Calculated properties

Q: What does PET-OMat-S+D3(BJ) (machine-learned potential) give for ordered Zn0.25Cd0.75Te in P-43m?
A: The energy of mixing from CdTe and ZnTe in the F-43m structure is 5.206 meV/atom.

Q: What does bond-order (force field) give for ZnCdTe2 in P-4m2?
A: The energy of mixing from CdTe and ZnTe in the F-43m structure is 5.563 meV/atom.